When V_Sb× (next to 2 Se and 4 Te) in a sheet of Sb₄SeTe₅ (20-atom supercell, referenced to the pure elements) is calculated with AM05 (remark: doubtful: it includes the strain energy of another functional's geometry), the E_f is 1.67 eV.

We ran r2SCAN+D3(BJ)-ATM on a (100) slab of ZnInNO in Pca2₁ (14.7 Å thick) and found that its CBM depth below vacuum is 4.89 eV.

We ran optB88-vdW on As_Se (site 2 of 2) in Cd₃SSe₂ in P31m (site fraction 1/12) and found that its theoretical widest DOS gap near the Fermi level EF is 0.703 eV and its theoretical E_LUMO − E_HOMO is 0.000 eV.

We ran DFT (PBEsol) on Lu_Ba in NiAs-type barium monoxide in P6₃/mmc (site fraction 1/18) and found that its lattice parameter a is 3.723 Å, its length of lattice vector c is 6.475 Å, its mean dopant-site bond length (CN = 6) is 2.313 Å and its relative change in volume per atom is -2.166 %.